First-principles data

Within r²SCAN, ordered Mg0.25Cd0.25Zn0.5O (space group R3m, no. 160) (remark: without LO-TO splitting) is found to have a top optical phonon of 627 cm-1.

CCo2 (space group Pnnm, no. 58) (-1.2% uniaxial strain along [100]) was studied in PBEsol (remark: without LO-TO splitting), where its top optical phonon equals 709 cm-1.

KNbSe3 (space group R-3) was studied in r2SCAN+D3(BJ) (remark: without LO-TO splitting), where its top optical phonon equals 272 cm-1.

Pb3Zn2S4Te (space group R3m) was studied in PET-MAD-S 1.6 (machine-learned potential) (remark: without LO-TO splitting), where its top optical phonon equals 300 cm-1.